Simulation summary

gaseous Al(vinyl)2⁻ (singlet, anion of: divinylaluminium) was studied in ωB97X-D3(BJ), where its charge on the Al atom from Hirshfeld population analysis (HPA) equals -0.14 e and its Hirshfeld charge on each vinyl ligand equals -0.43 e.

Within transition-state theory on r2SCAN+rVV10, the reaction O-H* + SiMe3(NMe2) → O-SiMe3* + HNMe2 (SiMe3(NMe2) = (dimethylamino)trimethylsilane) on β-Si3N4(0001) with 6.0 OH and 6.0 NH per nm² (1.50 nm² cell, gas at 10 Pa) (remark: this method missed its lab check on sticking probabilities; a higher saddle may lie on the way; the saddle covers only part of the step; the slab has a lower form) is found to have an Arrhenius activation energy Ea with the adsorbed state as initial state, T = 250 °C of 0.68 eV, a log10 of the attempt frequency for reaction from the adsorbed state in s⁻¹ at 250 °C of 10.7, a log10 of the surface reaction rate constant relative to the adsorbed state, k in s⁻¹, T = 250 °C of 4.2, a decadic logarithm of the reverse reaction rate constant, k in s⁻¹, at 250 °C of -0.9 and a lg of the reactive collision probability at the surface at 250 °C of -5.2.

the gas-phase oxidative addition CuCl + NH3 → CuH(NH2)Cl was studied in transition-state theory with Eckart tunneling on r2SCAN-D4//ωB97X-D3(BJ) (remark: the same calculation in ωB97M-V missed its lab check on rates; needs a change of spin, so may be far slower; may be far slower at low pressure; the pair may be trapped as a complex; a path in another spin may be far faster), where its triplet-channel log₁₀[k∞(100 °C)/(cm³ molecule⁻¹ s⁻¹)] equals -38.5, its triplet-channel log₁₀[k∞(200 °C)/(cm³ molecule⁻¹ s⁻¹)] equals -33.1, its triplet-channel log₁₀[k∞(300 °C)/(cm³ molecule⁻¹ s⁻¹)] equals -29.3 and its triplet-channel log₁₀[k∞(400 °C)/(cm³ molecule⁻¹ s⁻¹)] equals -26.7.

Within HSE06, interstitial O in alpha-Al2O3 (space group R-3c) (net spin 0 μB at charge 0 and 1 μB at charge -1) (remark: one charge is never the lowest (negative U); such barriers missed their lab check, and real ones can be far lower) is found to have a classical barrier for hole capture at charge state -1 (configuration-coordinate diagram) of 0.46 eV.

Within r2SCAN + transition-state theory with a kT/h prefactor, silicon dangling bond with two Si neighbors and one O neighbor, near the interface of a HfO2/SiO2 bilayer on Si(001) (0.5 Å into the Si from interface 4, the lower (001) face of Si against SiO2, total charge 0, reaction: Si-F → bare Si + F in a nearby bond) (remark: one path at one site in one model; the bonds that change differ from those named; not checked against measurements) is found to have a log10 of the forward rate per second (at 125 °C) of -21.0, a log10 of the forward rate per second (at 400 °C) of -6.9, a log10 of the reverse rate per second (at 125 °C) of 3.3 and a log10 of the reverse rate per second (at 400 °C) of 7.5.

A Zn atom (bonded to 4 O; 3.49 Å from the defect) at an O vacancy (charge 0; the missing O was bonded to 2 In, 1 Ga and 1 Zn; nearest metals Zn at 1.8 Å, Ga at 1.9 Å, In at 2.6 Å, In at 2.6 Å and Ga at 3.3 Å) in amorphous InGaZnO4 of low density (4.75 g/cm³) was studied in r2SCAN (remark: such values missed their lab check; a learned potential made the glass), where its ⁶⁷Zn NMR quadrupolar coupling parameter C_Q equals 29.1 MHz and its quadrupolar asymmetry parameter ηQ equals 0.35.

As on O's site in Dy2O3 (space group Ia-3) was studied in DD-RSH-CAM (remark: an unsure finite-size correction; the host's gap may be too wide; this method missed its lab check; 4f levels left out), where its (5+/3+) CTL above the VBM equals 2.89 eV and its (5+/3+) CTL below the CBM equals 3.85 eV.

A vacancy of Ga in wurtzite GaN (space group P63mc) (charge -1, spin 1, about Cs symmetry, nucleus: Ga with 4 N at 1.87 to 2.01 Å, 4.68 Å from the atom with the most spin) was studied in PBEsol on HSE06 geometries (remark: the isotropic part lacks core polarization), where its A_iso(⁶⁹Ga) equals -10.5 MHz and its axial hyperfine coupling constant b of ⁶⁹Ga (with A∥ = a + 2b) equals 1.07 MHz.

single Ta atom on freestanding 1H-NbS2 monolayer with one S vacancy in the top S layer (relaxed adsorption geometry, approach from above) was studied in rev-vdW-DF2 (remark: the same calculation in r2SCAN+rVV10 missed its lab check), where its out-of-plane position relative to the sheet center plane equals 2.01 angstrom.

Within ωB97M-V//ωB97X-D3(BJ), the gas-phase dissociation TaF5(C2H4)⁺ (in loosely held pieces) → TaF5 + C2H4⁺ (remark: not checked against measurements; DFT may falsely share the charge between the ion's pieces) is found to have a 0 K dissociation energy of 0.52 eV.

Within HSE06-D3(BJ)//r2SCAN+rVV10 with a ωB97M-V cluster correction, the reaction Si-H* + MgCp2 → Si-Mg(C5H5)* + CpH (ligand exchange on a hydrogen-ended surface) on Si(111) slab whose topmost Si atoms each carry one H (A_cell = 1.15 nm²) (remark: not checked against measurements) is found to have an E_ads before reaction (negative = bound) of -0.46 eV, a ΔE_rxn (separated reactants → separated products) of 0.55 eV, an energy change on going from infinitely separated reactants to surface-bound products, before any desorb of 0.12 eV and an energy of desorption of the volatile reaction product of 0.43 eV.

Within transition-state theory on optB88-vdW//r2SCAN+rVV10, MoO2Cl2 adsorbed on a full inhibitor layer of methanesulfonic acid (bound by MeSO3H + OH* → CH3SO3* + H2O; 3.4 per nm²), less one molecule per cell, on a-SiO2 slab with 4.1 surface OH per nm² (surface cell area 1.45 nm², p = 10 Pa) (remark: not checked against measurements; one patch of a glass that a learned potential made; the slab has a lower form; with estimated vibrations) is found to have a log10 θ_mol,eq (fractional, non-reactive) at 400 °C of -7.1.